DFT results

Calculations on the Ni_Cu–P_Cu defect pair in Cu [Fm-3m] (108-site supercell, pair separation 2.29 Å, lattice-site separation 2.53 Å, 4 common host neighbors) with r²SCAN yield a magnetic moment of Ni of 0.00 μB and a magnetic moment of P of 0.00 μB.